First-principles data

Compound  Method  Remark  Bond dissociation energy at 0 K [eV]
cleavage of the TiFCl2–F bond in gas-phase TiF2Cl2  ωB97M-V//ωB97X-D3(BJ)  not checked against measurements  5.33